* rhombohedral Pb$_{2}$CdHgS$_{3}$Se (space group R3m), 1/1 SL: DFT (PBEsol) formation enthalpy -0.4 eV/atom
* MnPd2Pt2Ni3 (space group I4mm), 1 + 1 superlattice: r2SCAN meta-GGA density of states within about 0.4 eV of the Fermi energy 0.857 states/eV per atom, spin polarisation in the vicinity of the Fermi level -54.07 %, largest atomic spin magnetic moment 3.898 μ_B
* orthorhombic MgCu$_{2}$SnSe$_{2}$S$_{2}$ (space group P222), 2/2 SL: DFT (PBEsol) volume 22 Å³/atom
* orthorhombic Pd$_{4}$Ag$_{2}$AlGa (space group Pmmm), 1/1 SL: SevenNet-l3i5 (machine-learned potential) volume 16 Å³/atom